## the reaction MoO2Cl2(g) + 3 H2(g) → Mo(s) + 2 HCl(g) + 2 H2O(g)
CCSD(T) with measured sublimation enthalpies results
reaction enthalpy at 298 K: -0.69 eV

## Mo/Si-terminated A15 Mo3Si(100) roughened by a half-monolayer strip of its own atoms between two straight steps, steps spaced roughly 14.7 Å apart, supercell area A = 143 Å²
r²SCAN results
remark: not checked against measurements
fraction of reflected electrons that keep their in-plane wavevector: 0.31
fraction of electrons reflected into another band: 0.59

## a-SiO2 with a surface OH coverage of 4.1 per nm², reaction O-H* + Hf(OtBu)4 → O-Hf(OtBu)3* + tBuOH (Hf(OtBu)4 = tetrakis(tert-butoxo)hafnium) at a full inhibitor layer of bis(dimethylamino)dimethylsilane (bound by SiMe2(NMe2)2 + H* → SiC4H12N* + C2H7N; 2.1 per nm²), in-plane cell area 1.45 nm²
rev-vdW-DF2//r2SCAN+rVV10 results
remark: not checked against measurements; one patch of a glass that a learned potential made; the slab has a lower form
transition-state energy (relative to the separated reactants): 1.00 eV
reaction energy (from the separated reactants to the adsorbed products): 0.35 eV
reaction energy (from the separated reactants to the separated products): 0.34 eV

## amorphous InGaZnO4, Ga atom (neighbours O at 1.83, 1.85, 1.86 and 1.92 Å; nearest metal Zn at 2.89 Å; 6.32 Å from the defect) at an O vacancy holding one H (charge 0; as H on metal; the missing O was bonded to 3 In and 1 Zn; nearest metals In at 2.1 Å, Zn at 2.3 Å, In at 2.5 Å, In at 2.8 Å and Ga at 3.0 Å)
r²SCAN results
remark: not checked against measurements; a learned potential made the glass; this method's Ga and In couplings were 30 to 70% too small in two measured radicals; the isotropic part lacks core polarization; this form is never the stable one in HSE06
isotropic ⁶⁹Ga hyperfine coupling: -40.2 MHz
principal ⁶⁹Ga hyperfine value (smallest in size): -30.6 MHz
principal ⁶⁹Ga hyperfine value (middle in size): -44.8 MHz
principal ⁶⁹Ga hyperfine value (largest in size): -45.3 MHz

## the gas-phase reaction B(iPr)3 → BH(iPr)2 + propene
CCSD(T)//PBE0-D3(BJ) results
remark: not checked against measurements
reaction enthalpy at 298 K: 118.7 kJ/mol

## La2SnZn5 (Cmcm, No. 63), crystal structure from r2SCAN, cell edges a, c, b in order of increasing length
LAK results
ballistic conductance per area (across the (111) plane): 0.327 ×10¹⁵ S/m²

## the reaction 2 NiCp(NO)(g) + 2 SiHCl3(g) + H2(g) → Ni2Si(s) + SiCl4(g) + 2 CpH(g) + 2 NO(g) + 2 HCl(g)
ωB97M-V with measured sublimation enthalpies and rev-vdW-DF2's formation energy of the solid results
remark: this method missed its lab check
reaction enthalpy at 298 K: -1.25 eV

## ZrO2 (P42/nmc), Nb on Zr's site
r²SCAN results
remark: the spin is unsure
unpaired electrons (charge +1): 0.0
unpaired electrons (charge 0): 1
unpaired electrons (charge -1): 2
local moment on the Nb atom (charge 0, in its PAW sphere): 0.77 μB
local moment on the Nb atom (charge -1, in its PAW sphere): 1.50 μB

## W (Im-3m, No. 229), interstitial C atom at a coherent twin interface on the (112) plane
r²SCAN results
Bader charge of C (on the lowest site in the fault): -1.71 e
distance from C to its nearest atom (on the lowest site in the fault): 2.045 Å
Bader charge of C (far from the fault): -1.67 e
distance from C to its nearest atom (far from the fault): 1.895 Å
relaxation volume (far from the fault): 8.6 Å³

## Si dangling bond backed by two C and one N near the nitrided SiO2/4H-SiC(11-20) interface, 0.6 Å into the 4H-SiC from interface 1, total charge 0, reaction: Si• + H2 → Si-H + H
r2SCAN+rVV10 results
remark: one path at one site in one model; a doubtful saddle; no saddle lies above both ends; the same calculation in HSE06 missed its lab check
energy of the transition state relative to the neutral dangling bond alone and H2 in the gas: 0.59 eV

## short-circuited capacitor of tetragonal P4mm BaTiO3(001) with TiC(001) electrodes, 16 cation planes thick, ending in TiO2 below and BaO above, rock-salt TiC strained to fit the film, abrupt single-domain model, polarized away from the top interface
r2SCAN+rVV10 results
remark: not checked against measurements; the electrode is strained by up to 8.2%; sensitive to the k-mesh; carriers spilled into the film in r2SCAN+rVV10, so barriers and fields reflect a pinned band edge, not the interface
electric displacement field in the film's middle: 33.8 μC/cm²

## Rh(CO)2 adsorbed on Si-terminated MnP-type RhSi(011) (axes b < a < c)
rev-vdW-DF2 results
net Bader charge on the adsorbate: -0.38 e
work function change on adsorption (one adsorbate per 1.58 nm²): 0.16 eV
highest harmonic wavenumber of the adsorbate: 2005 cm-1

## tetragonal (P42/nmc) HfO2 co-doped with 3.12 at.% Y and 3.12 at.% Ta (cation basis), fully relaxed, single Hf30YTaO64 SQS
r2SCAN+rVV10 results
remark: the cell is held, and may deform if free
mean Born effective charge of Y: 3.98 e
mean Born effective charge of Hf: 5.27 e
mean Born effective charge of Ta: 6.07 e
mean Born effective charge of O: -2.63 e

## amorphous HfO2 with one added Cu atom, mean of per-cell minimum-energy sites
DD-PBE0 on r2SCAN geometries results
remark: not checked against measurements; a learned potential made the glass; charge or spin leaves the guest in some cells
transition level above valence band (+1/-1): 4.52 eV

## In at the [001] Σ13 (320) symmetric tilt grain boundary in fcc Cu, one segregated atom for every 0.69 nm² of boundary
PBEsol results
remark: only its sign in r2SCAN was checked against measurements
Rice-Wang change in the work of separation per solute atom (negative if embrittling) (solute at its most stable site on either fracture surface): -0.36 eV

## gas-phase dissociative electron attachment e⁻ + IrCp(chd) → Ir(chd)⁻ + Cp, chd: 1,3-cyclohexadiene
r2SCAN-D4//ωB97X-D3(BJ) results
remark: not checked against measurements
thermochemical threshold energy at 0 K: 4.48 eV

## layered hexagonal (held flat) Al0.75Sc0.25N with Zn on 6.25% of the cation sites and compensating vacancies on 2.08% of the N sites, stress-free, one quasi-random Al33Sc12Zn3N47 cell
LDA results
remark: the same calculation in HSE06 missed its lab check
computed band gap (counting any defect levels): 0.84 eV

## elementary step CHNH2* → CNH2* + H* at the Ni/Si-terminated (111) surface of NiSi
harmonic transition-state theory on optB88-vdW//rev-vdW-DF2 results
remark: the same calculation in rev-vdW-DF2 missed its lab check on barriers
log10 of the forward rate constant in s⁻¹ (200 °C): 1.7
log10 of the forward rate constant in s⁻¹ (300 °C): 3.9
log10 of the forward rate constant in s⁻¹ (400 °C): 5.5
log10 of the backward rate constant in s⁻¹ (300 °C, per site at unit coverages): 5.7

## gas-phase ligand exchange TiCpCl3 + Si2H6 → TiHCpCl2 + SiH3SiH2Cl
ωB97X-D3(BJ) results
activation entropy at 298 K and 1 bar (from separated reactants, singlet path): -188.5 J/(mol K)
zero-point contribution to the activation enthalpy (from separated reactants, singlet path): 6.8 kJ/mol

## the reaction NH* + O* → OH* + N* on Si-terminated hexagonal MoSi2(10-11)
harmonic transition-state theory on RPBE//rev-vdW-DF2 results
log10 of the forward rate constant in s⁻¹ (200 °C, per site at unit coverages): 3.0
log10 of the forward rate constant in s⁻¹ (300 °C, per site at unit coverages): 4.8
log10 of the forward rate constant in s⁻¹ (400 °C, per site at unit coverages): 6.0
log10 of the backward rate constant in s⁻¹ (300 °C, per site at unit coverages): 12.3

## gaseous Cu(acac)(PH3), name: (acetylacetonato)(phosphine)copper
r2SCAN-D4//ωB97X-D3(BJ) results
remark: not checked against measurements; the double hybrid and the other functionals disagree
vertical ionization energy: 7.22 eV
adiabatic ionization energy: 6.91 eV

## amorphous gallium zinc oxide with an atomic Ga:Zn ratio of 1:1, Zn atom (bonded to 4 O; 3.94 Å from the defect) at interstitial H (charge +1; as a hydroxyl; nearest metals Ga at 2.4 Å, Ga at 2.4 Å, Ga at 2.9 Å, Ga at 3.1 Å and Ga at 3.7 Å)
LAK on r2SCAN geometries results
remark: such values missed their lab check; a learned potential made the glass
quadrupole coupling C_Q of ⁶⁷Zn: 27.8 MHz

## C (Fd-3m, No. 227), copper substitutional (CuC), charge -1, spin 1, about C2v symmetry, nucleus: C with 4 C at 1.54 to 1.56 Å, 2.86 Å from the atom with the most spin, mean of 2 alike
HSE06 results
isotropic ¹³C hyperfine coupling a: 5.20 MHz
axial ¹³C hyperfine coupling b (A∥ = a + 2b): 0.63 MHz
net spin on the atom (in its Voronoi cell): 0.008 electrons
net s spin on the atom (in its PAW sphere): 0.001 electrons
net p spin on the atom (in its PAW sphere): 0.004 electrons

## gas-phase dissociative ionization e⁻ + AlF3(py) → AlF3⁺ + pyridine + 2 e⁻, py: pyridine
r2SCAN-D4//ωB97X-D3(BJ) results
remark: not checked against measurements
thermochemical threshold energy at 0 K: 15.65 eV

## Cr3Si-type Nb3Rh, geometry optimized at the r²SCAN level
r2SCAN with spin–orbit coupling + Boltzmann transport with a constant mean free path results
remark: not checked against measurements
transverse orbital magnetoresistance Δρ/ρ (averaged over three axes, with field times mean free path at 100 T nm): 1.5 %
transverse orbital magnetoresistance Δρ/ρ (averaged over three axes, with field times mean free path at 1000 T nm): 28 %
longitudinal orbital magnetoresistance Δρ/ρ (averaged over three axes, with field times mean free path at 100 T nm): 0.76 %
longitudinal orbital magnetoresistance Δρ/ρ (averaged over three axes, with field times mean free path at 1000 T nm): 7.3 %

## β-Si3N4 (P63/m), P on Si's site next to interstitial H, charge +1, spin 1/2, about C1 symmetry, nucleus: P with 4 N at 1.65 to 1.66 Å, part of the defect, 3.11 Å from the atom with the most spin
HSE06 results
remark: this charge is never the stable one; the isotropic part lacks core polarization
isotropic ³¹P hyperfine coupling a: 1.85 MHz
axial ³¹P hyperfine coupling b (A∥ = a + 2b): 1.56 MHz

## gaseous TaCl4(NHtBu), name: (tert-butylamido)tetrachlorotantalum
binary-encounter-Bethe (BEB) theory on Hartree-Fock orbitals with an ωB97M-V threshold results
remark: not checked against measurements; Hartree-Fock's electronic state may differ from DFT's
electron-impact ionization rate coefficient (Maxwellian electrons, kT = 2 eV): 3.7e-16 m³/s
electron-impact ionization rate coefficient (Maxwellian electrons, kT = 3 eV): 3.8e-15 m³/s
electron-impact ionization rate coefficient (Maxwellian electrons, kT = 5 eV): 3e-14 m³/s
electron-impact ionization rate coefficient (Maxwellian electrons, kT = 10 eV): 1.8e-13 m³/s

## centrosymmetric orthorhombic (Pbcn) HfO2 with Lu dopants on 3.12% and Ta dopants on 3.12% of the metal sites, fully relaxed, single Hf30LuTaO64 SQS
HSE06 on r2SCAN+rVV10 geometries results
remark: not checked against measurements
computed band gap (counting any defect levels): 5.97 eV

## HfO4Zr (Pc, No. 7), copper interstitial migration, an ordered alloy, path: the lowest for long-range travel along one line, charge +2
r²SCAN results
remark: a rival form or path lies close; the supercell may bias an open shell's anisotropy; not checked against measurements
lowest principal value of the saddle's elastic dipole less the ground state's orientation average (positive if it expands the crystal): -4.0 eV
middle principal value of the saddle's elastic dipole less the ground state's orientation average (positive if it expands the crystal): 1.2 eV
highest principal value of the saddle's elastic dipole less the ground state's orientation average (positive if it expands the crystal): 12.9 eV

## ZrSiO4 (I41/amd), Nb on Si's site
r2SCAN with HSE06 band edges results
remark: this method missed its lab check
highest stable charge: 1 e
lowest stable charge: -1 e

## gas-phase DEA reaction WF4Cl + e⁻ → WF4 + Cl⁻
CCSD(T)//ωB97X-D3(BJ) results
remark: not checked against measurements
thermochemical threshold energy at 0 K: -0.40 eV

## a-In–Ga–Zn–O with cation ratio In:Ga:Zn = 1:1:4, Zn atom (neighbours O at 1.96, 1.98, 1.99 and 2.01 Å; nearest metal Zn at 2.89 Å; 2.5 Å from the defect) at interstitial H (charge +1; as a hydroxyl; nearest metals Zn at 2.3 Å, Zn at 2.5 Å, Zn at 2.5 Å, In at 2.6 Å and Ga at 2.7 Å)
r²SCAN results
remark: such values missed their lab check; a learned potential made the glass
quadrupole coupling C_Q of ⁶⁷Zn: 7.1 MHz
field-gradient asymmetry η: 0.82